Simulation summary

crystal & symmetry & case & method & remark & result \\
\hline
GeAsSe & Pnna & +2.25% uniaxial strain along [010] & PET-OMat-S+D3(BJ) (machine-learned potential) & - & strain energy per atom 1.823 meV/atom; axial stress under uniaxial loading (tensile positive) 1.036 GPa \\
SnSiO$_4$ & Cmmm & +1.5% shear strain between [001] and [010] & DFT-r2SCAN & - & strain energy per atom 0.594 meV/atom; shear stress σ$_s$ 1.279 GPa \\
zincblende GaAs & F-43m & +4.5% uniaxial strain along [001] & Tersoff (force field) & - & strain energy per atom 13.92 meV/atom; axial stress under uniaxial loading (tensile positive) 4.482 GPa \\
K2NiF4-type Ba$_2$ZrO$_4$ & - & +1% uniaxial strain along [100] & PET-MAD-S 1.6 (machine-learned potential) & - & strain energy per atom 0.971 meV/atom; axial stress under uniaxial loading (tensile positive) 1.851 GPa \\
Mg$_4$ZnS$_3$Se$_2$ & R3m & -1% biaxial strain in the (0001) plane & PET-OMat-S (machine-learned potential) & - & strain energy per atom 1.528 meV/atom; average in-plane stress (tensile positive) -1.028 GPa \\
Al2BP2As & I-4m2 & -0.8% biaxial strain in the (001) plane & DFT-PBEsol & - & strain energy per atom 1.196 meV/atom; average in-plane stress (tensile positive) -1.336 GPa \\
intermetallic MgYAuGa & F-43m & +2% uniaxial strain along [110] & DFT-PBEsol & - & strain energy per atom 2.427 meV/atom; axial stress under uniaxial loading (tensile positive) 1.837 GPa \\
intermetallic CdIr$_2$Sn$_2$ & P-3m1 & +3% biaxial strain in the (0001) plane, other dimensions held & DFT-r2SCAN & doubtful & strain energy per atom 31.28 meV/atom \\